Calculated properties

| Compound | Symmetry | Method | Result |
|---|---|---|---|
| Bi1 Co1 O5 Pa1 | C2/c | r²SCAN+U | bismuth electric field gradient (V<sub>zz</sub>) 47.0 ×10²¹ V/m²; Bi quadrupolar asymmetry parameter η<sub>Q</sub> 0.51; modulus of the bismuth nuclear quadrupole coupling e²Qq/h 479 MHz; highest ν<sub>NQR</sub>(Bi) 78.2 MHz; cobalt electric field gradient (V<sub>zz</sub>) -5.44 ×10²¹ V/m²; Co quadrupolar asymmetry parameter η<sub>Q</sub> 0.69 |
| Nb5 Pd1 | Cmmm | r2SCAN | absorption cross section per particle volume (C<sub>abs</sub>/V) for a small sphere immersed in water, 400 to 700 nm 12 μm²/μm³; absorption cross section per particle volume (C<sub>abs</sub>/V) for a small sphere immersed in water, 700 to 1350 nm 2.6 μm²/μm³ |
| AgRhCl4 | C2/m | r²SCAN+rVV10 | effective mass of electrons 1.70 m_e |
| Mg2 Pd4 Sc1 Y1 | R-3m | r2SCAN | Drude plasma energy ħΩ_p 5.92 eV; Fermi-surface rms average of v<sub>F</sub> 6.86 ×10⁵ m/s; ρ·λ 9.92 ×10⁻¹⁶ Ω m²; ω<sub>p</sub>,min 5.66 eV; ω<sub>p</sub>,max 6.05 eV; ρλ along the most favorable axis 9.52 ×10⁻¹⁶ Ω m² |
| Ba2Pt4Sn3Ge | P-4m2 | r2SCAN | imaginary part of the interband dielectric function at 0.5 eV 51; imaginary part of the interband dielectric function at 0.75 eV 53; imaginary part of the interband dielectric function at 1 eV 40; imaginary part of the interband dielectric function at 1.25 eV 24; imaginary part of the interband dielectric function at 1.5 eV 21; imaginary part of the interband dielectric function at 2 eV 13 |
| Cs1 Ge1 S3 Tl1 | P-1 | r²SCAN+rVV10 | average volume per atom 30.1 A^3/atom |
| Au2 La4 Pd5 | P2/m | r2SCAN | 450 nm reflectance 43 %; 550 nm reflectance 40 %; 633 nm reflectance 42 %; 650 nm reflectance 43 % |
| YCuAsO | P4/nmm | r2SCAN | incompressibility 88 GPa |
| F7 Pd1 Y1 | P2<sub>1</sub>/c | r2SCAN | energy spacing of the two uppermost valence bands 0.00 eV |
| MgGaF5 | Immm | r2SCAN | minimum Ga–F interatomic distance 1.83 Å; minimum Mg–F interatomic distance 1.88 Å |
| Mg1 Mn1 S4 V1 | Imm2 | r2SCAN | Mn-3d N(E<sub>F</sub>) per eV per Mn atom 0.45; V-3d N(E<sub>F</sub>) per eV per V atom 0.88; S-3p N(E<sub>F</sub>) per eV per S atom 0.28 |
| C14H14Cl2HgN2O | P-1 | r²SCAN+rVV10 | oxygen electric field gradient (V<sub>zz</sub>) 16.2 ×10²¹ V/m²; O quadrupolar asymmetry parameter η<sub>Q</sub> 0.64; modulus of the oxygen nuclear quadrupole coupling e²Qq/h 10.0 MHz; highest ν<sub>NQR</sub>(O) 2.82 MHz |